DFT results

Crystal, System, Theory, Remark, Result
Mn atom at the Mo/Ta coincidence interface with Mo(110) ∥ bcc Ta(110), "one solute atom per 0.63 nm², matched at 9:8 surface cells, rotated by 19.5°, Ta strained by 1.1% and 1.1%", DFT (r2SCAN), "not checked against measurements; an idealized interface, with no sites tried inside the Ta; an atom of the conductor has entered the other material", free-surface segregation energy from a substitutional site in bulk Mo (negative if bound) (solute on the Ta fracture surface) -1.38 eV
Ru-doped Σ7 (321)[1̄11] symmetric tilt grain boundary in bcc Mo, one solute atom per 0.93 nm², DFT (r2SCAN), not checked against measurements, free-surface segregation energy from a substitutional site in bulk Mo (negative if bound) (solute at its most stable site on either fracture surface) -0.88 eV
Cl at the Mo(110)/TaN(0001) coincidence interface with N-terminated WC-type TaN, "one solute atom per 1.05 nm², matched at 15:14 surface cells, rotated by 0.4°, TaN strained by 1.4% and -0.7%", DFT (r2SCAN), "not checked against measurements; an idealized interface, with no sites tried inside the TaN; the fracture surfaces are metastable; the host has moments that may be an artifact", free-surface segregation energy from a substitutional site in bulk Mo (negative if bound) (solute on the Mo fracture surface) -6.71 eV
fluorine at the coincidence-lattice interface of molybdenum (110) with the titanium-terminated (111) face of TiN, "one solute atom per 0.98 nm², matched at 14:13 surface cells, rotated by 0.8°, TiN strained by 0.2% and -2.7%", DFT (r2SCAN), "not checked against measurements; an idealized interface, with no sites tried inside the TiN", free-surface segregation energy from a substitutional site in bulk Mo (negative if bound) (solute on the Mo fracture surface) -5.29 eV
W-segregated Mo(110)/Ru(0001) coincidence interface, "one solute atom per 1.05 nm², matched at 15:16 surface cells, rotated by 24.7°, Ru strained by 3% and 0.9%", DFT (r2SCAN), "not checked against measurements; an idealized interface, with no sites tried inside the Ru", free-surface segregation energy from a substitutional site in bulk Mo (negative if bound) (solute on the Mo fracture surface) 0.01 eV
"Co at the Mo/β-Si₃N₄ coincidence phase boundary, (110) plane of Mo against (0001) plane of β-Si₃N₄", "one solute atom per 1.05 nm², matched at 15:2 surface cells, rotated by 19.5°, Si3N4 strained by 3.6% and 1.5%", DFT (r2SCAN), "not checked against measurements; an idealized interface, with no sites tried inside the Si3N4; includes a transfer of charge that parted faces wouldn't have", free-surface segregation energy from a substitutional site in bulk Mo (negative if bound) (solute on the Si3N4 fracture surface) -1.05 eV
Cl-segregated Mo(110)/Ti(0001) coincidence interface, "one solute atom per 1.05 nm², matched at 15:14 surface cells, rotated by 0.4°, Ti strained by 1.4% and -0.6%", DFT (r2SCAN), "not checked against measurements; an idealized interface, with no sites tried inside the Ti; the partner has distorted; a lower, rearranged form isn't counted; the host has moments that may be an artifact", free-surface segregation energy from a substitutional site in bulk Mo (negative if bound) (solute on the Ti fracture surface) -7.05 eV
"Cl-segregated Mo(110)/3C-SiC(111) coincidence interface, Si-terminated", "one solute atom per 0.84 nm², matched at 6:5 surface cells, rotated by 19.5°, SiC strained by 2.3% and 0.2%", DFT (r2SCAN), "not checked against measurements; an idealized interface, with no sites tried inside the SiC; includes a transfer of charge that parted faces wouldn't have", free-surface segregation energy from a substitutional site in bulk Mo (negative if bound) (solute on the SiC fracture surface) -6.60 eV
chlorine at the coincidence-lattice interface of molybdenum (110) with the oxygen-terminated (0001) face of α-quartz SiO₂, "one solute atom per 1.19 nm², matched at 17:6 surface cells, rotated by 4.7°, SiO2 strained by -0.9% and -4.3%", DFT (r2SCAN), "not checked against measurements; an idealized interface, with no sites tried inside the SiO2; the partner has distorted; the conductor would break within itself first; the fracture surfaces are metastable; the bare oxygen-rich face may have a lower form", free-surface segregation energy from a substitutional site in bulk Mo (negative if bound) (solute on the Mo fracture surface) -6.63 eV